Computed values

uncovered (110) face of molybdenum, band of the antisymmetric deformation of CH3 bonded to C (4 modes per cell) at the reacting site after the step AlMe2(OiPr) → AlMe(OiPr)* + Me*, 1.1 nm² supercell; r2SCAN+rVV10 (remark: not checked against measurements; the product may have lower forms); per-cell infrared absorption intensity for light polarized normal to the surface 5.9 km/mol
the third transition state in the aqueous cleavage of the Ta-O bond of TaO(OH)2-OTaO(OH)2 (a cluster model of Ta2O5) by HF2⁻ with NH4⁺, 3 further explicit waters, etchant at 1 mol/L, its parts already together, a path on which the metal first binds the new group; at this point: 2 H transfers; B3LYP-D4/C-PCM; Ta(central)–O(leaving) bond length 1.997 Å; imaginary frequency magnitude 750 cm^-1
cubic BAs (F-43m), Y on B's site, charge +2, Y relaxed off the site, no free-carrier scattering, 1e20 defects/cm³; r2SCAN + T-matrix and Boltzmann transport (remark: this method missed its lab check on dopants that give free carriers; rough, as its electronic state depends on the k-points; sensitive to a small gap between the defect's levels); κ_L at 200 K 103 W/m-K; κ_L at 400 K 70.8 W/m-K; κ_L at 600 K 58.8 W/m-K
amorphous HfO2 bearing 6.7 fluorine atoms per square nanometer, Cl atom (bonded to Ta; one of 3 alike) of intact adsorbed TaCl5, surface coverage 0.84 nm⁻²; r2SCAN ΔSCF on r2SCAN+rVV10 geometries (remark: its lab check passed, but had no case like this; one small patch, and a learned potential made the glass; the surface is metastable, as it has a lower form); Cl 2p3/2 core ionization energy (relative to the vacuum level of the surface with no adsorbate, calibrated using one experimental peak) 205.57 eV
unpassivated W(110) surface, reaction B2H6 → H* + B2H5* (dissociative adsorption), surface cell area 1.13 nm²; rev-vdW-DF2//r2SCAN+rVV10 (remark: r2SCAN+rVV10 missed its lab check on barriers; a higher saddle may lie on the way; a lower path may exist; other bonds change too; the saddle covers only a later part of the step; the saddle covers only part of the step); reverse barrier 0.74 eV
reaction NiCl2* + Al* → AlCl* + NiCl* on Al/Ni-terminated NiAl(110) precovered with 12.8 Al per nm², 0.94 nm² surface supercell; harmonic transition-state theory on rev-vdW-DF2 (remark: this method missed its lab check on clean surfaces' barriers; it may split as it lands; the surface itself rearranges; the barrier may be too low, as DFT didn't follow the whole path; a lower minimum lies just before the saddle; DFT didn't follow the whole path; may be too fast, as any rise to the separated fragments isn't counted); log10 of the forward rate constant in site⁻¹ s⁻¹ at 200 °C and unit coverages 13.0; log10 of the forward rate constant in site⁻¹ s⁻¹ at 300 °C and unit coverages 13.1; log10 of the forward rate constant in site⁻¹ s⁻¹ at 400 °C and unit coverages 13.1
Al(CH3)2ClI* → Al(CH3)2I* + Cl* step on the (001) face of Al/Cu-terminated η2-CuAl, indexed with b < c < a; r2SCAN+rVV10//rev-vdW-DF2 (remark: this method puts whole depositions too far uphill); ΔE of reaction with adsorbates at infinite separation -0.28 eV
the gas-phase protolysis Al(CH3)2Cl + CH3SH → Al(CH3S)(CH3)2 + HCl; collision-limit rate theory on PBE0-D3(BJ)//ωB97X-D3(BJ) (remark: the same calculation in ωB97M-V missed its lab check on rates; no saddle was found, and the real rate may be far lower); log10 k_∞ at 100 °C (upper limit, k_∞ in cm³ molecule⁻¹ s⁻¹) -18.5; log10 k_∞ at 200 °C (upper limit, k_∞ in cm³ molecule⁻¹ s⁻¹) -16.7; log10 k_∞ at 300 °C (upper limit, k_∞ in cm³ molecule⁻¹ s⁻¹) -15.6; log10 k_∞ at 400 °C (upper limit, k_∞ in cm³ molecule⁻¹ s⁻¹) -14.8
oxidation of the Si-C linkage of the cluster Si(OSiH3)2(OH)-CH3, modelling a low-dielectric-constant organosilicate, by aqueous H2O2 in the presence of F⁻, nonconcerted oxidation, 3 additional explicit H₂O, 1 M preformed etchant complex; LC-ωPBE-D3(BJ)/SMD//B3LYP-D4 (remark: this method missed its lab check); ΔG(separated reactants → reactant complex) at 25 °C 18.0 kJ/mol; ΔG(INT) vs. separated reactants (adduct, 25 °C) 76.0 kJ/mol; G(TS2) − G(separated reactants), C–O forming, Si–C breaking, O–O breaking, H transfer, 25 °C 188.2 kJ/mol; free energy of the product complex with respect to the isolated reactants at 25 °C -325.6 kJ/mol
HfZrO4 (Pc), strontium on the hafnium site neighboring nitrogen on the oxygen site, polar orthorhombic phase, Hf and Zr in alternate (001) planes, charge -1, at a 4-fold site of O, C1 symmetry, atom: the defect's N, with 1 O, 2 Zr, 1 Hf and 1 Sr as neighbours; DFT (r2SCAN); Einstein wavenumber ν̃_E in the stiffest direction with the remaining atoms held fixed 706 cm^-1; second-highest vibrational wavenumber from the single-atom partial Hessian (all other atoms frozen) 617 cm^-1; lowest principal Einstein frequency of the atom with the rest of the lattice held fixed 438 cm^-1
2H-AlN, hydrogen interstitial defect neighboring hafnium on the aluminum site, charge +1, spin 1/2, about Cs symmetry, nucleus: Al with 4 N at 1.88 to 1.90 Å, 3.91 Å from the atom with the most spin, mean of 2 alike; r2SCAN on HSE06 geometries (remark: this charge is never the stable one); local spin population from Voronoi analysis 0.014 electrons
indium zinc oxide (amorphous, 2 In per 1 Zn), Zn atom (bonded to 4 O; 3.99 Å from the defect) at an O vacancy (charge 0; the missing O was bonded to 2 In and 1 Zn; nearest metals In at 1.5 Å, In at 1.9 Å, Zn at 2.1 Å, Zn at 3.6 Å and In at 3.6 Å); LAK on r2SCAN geometries (remark: such values missed their lab check; a learned potential made the glass; includes a lasting rearrangement of the glass); ⁶⁷Zn quadrupole coupling constant (C_Q) 33.4 MHz